CsUCl4 in C2/c | r2SCAN+U | depth of the opposite-spin VBM below the overall VBM 2.26 eV | conduction band edge splitting ΔE_c between spin channels 1.08 eV